Simulation summary

## NbFe4As2 in P42/mnm
r²SCAN results
crystallographic density Dx: 8.20 g/cm^3
E_coh: 4.51 eV atom⁻¹
N(EF): 0.702 per eV per atom

## MgAg2Sn2 in P-3m1
r²SCAN results
volume per atom: 22.8 Å^3/atom

## LiNi2FeO4 in P2/c
r2SCAN+U results
volume per atom: 9.1 Å^3/atom

## Li5DyS4 in R-3m, compare: mixture
GGA-PBEsol results
remark: 4f levels left out
volume V from the PBE functional revised for solids (PBEsol): 17.54 Å^3/atom
formation energy calculated with the PBEsol functional: -1.526 eV atom⁻¹

## NaSr2OsTc2O9 in C2/m
r²SCAN results
E_f: -2.09 eV atom⁻¹

## RbAuO2 in Cmcm
HSE06 results
theoretical band gap: 3.29 eV

## CsCoFeO4 in P2221
r2SCAN+U results
crystallographic density Dx: 3.69 g/cm^3
signed distance to the hull of all other phases (positive above): 106 meV atom⁻¹

## Li2CrO3 in C2/m, double counting: following, kelvin: 600
PBEsol+DMFT at 600 K, paramagnetic results
gap in the paramagnetic DMFT spectral function: 0.0 eV
ratio of the DMFT effective mass to the band mass: 5.3
Sommerfeld constant per formula unit calculated within DMFT: 32.9 mJ/(mol K²)
largest long-lived local moment along one axis in paramagnetic DMFT: 1.9 μ_B
maximum instantaneous local moment along a single axis (DMFT): 2.31 μ_B

## sodium hydroselenide (NaHSe) in Cc
r²SCAN results
K0: 12 GPa

## Fe2F5 in P-1
r2SCAN+U results
volume per atom: 12.1 Å^3/atom

## LiAgTe in F-43m
r²SCAN results
crystallographic density Dx: 5.60 g/cm^3
signed distance to the hull of all other phases (positive above): 11 meV atom⁻¹
E_coh: 2.88 eV atom⁻¹

## CsK2P in P63mc
r2SCAN+rVV10 results
volume per atom: 37.6 Å^3/atom

## antimony telluride iodide (SbTeI) in Pnma
HSE06 results
theoretical band gap: 1.48 eV
lab value: SbTeI (phase not stated): optical gap = 1.25 eV (along c, E parallel to c)

## Tb3Hf2B10 in P6/mmm
GGA-PBE results
K0: 194 GPa

## La5Re2O11 in P1
r²SCAN results
magnetization M: 0.00 Bohr magnetons per atom

## Sm2FeMoO6 in P21/c
HSE06 results
crystallographic density Dx: 7.54 g/cm^3
signed distance to the hull of all other phases (positive above): 38 meV atom⁻¹